PBEsol gives Ca4GeTe5 (space group I4) (remark: doubtful) an electron effective mass m* of 0.39 m_0.
LDA gives Mg2MnSe3 (space group Imm2) (remark: not the ground state; doubtful) an electron effective mass m* of 2.14 m_0.
LDA gives a nanosheet of monoclinic Mo2 S3 Te1 (space group C2/m, No. 12) (3-layer-thick film) (remark: doubtful) an electron effective mass m* of 0.65 m_0.
LAK predicts that cubic Al1 Cu1 Ir1 Nb1 (space group F-43m, No. 216) (remark: doubtful: the gap is so narrow that the bands may be inverted) has an electron effective mass m* of 0.32 m_0.